{"compound": "tetragonal FeCoNi2Pt4", "space_group": "I4/mmm, tetragonal", "method": "rVV10", "remark": "doubtful: it includes the strain energy of another functional's geometry", "ΔE_mix vs. Fm-3m FeCoPt6 and Fm-3m FeCoNi6 [meV atom⁻¹]": -41.84}
{"compound": "orthorhombic FeCoNi5Pt", "space_group": "Immm, orthorhombic", "method": "DFT-PBEsol", "ΔE_mix vs. Fm-3m FeCoPt6 and Fm-3m FeCoNi6 [meV atom⁻¹]": -6.214, "Voigt-Reuss-Hill Poisson ratio ν_VRH": 0.292, "polycrystalline longitudinal sound velocity [km s⁻¹]": 5.878, "polycrystalline transverse sound velocity [km s⁻¹]": 3.185, "elastic-constant Debye temperature TD [K]": 472.6}
{"compound": "monoclinic FeCoNi3Pt3", "space_group": "C2/m, monoclinic", "method": "HISS", "remark": "doubtful: the cell and its end members may not have kept one structure", "ΔE_mix vs. Fm-3m FeCoPt6 and Fm-3m FeCoNi6 [meV atom⁻¹]": -216.0}